1. m-ZrO₂ (-111) slab in vacuum (P21/c, 6 cation layers), unpassivated slab, 2×1 in-plane supercell, 2 La in place of Zr and 1 missing O per 89 Å², dopants in the second cation plane: r2SCAN+rVV10 (remark: not checked against measurements) mean effective coordination number of La 6.75, mean bond length of La 2.397 Å, mean Bader charge of La 2.13 e, shortest distance from La to La 3.66 Å, shortest distance from La to O vacancy 1.76 Å, mean change in the bond vectors far from the dopants 0.03 Å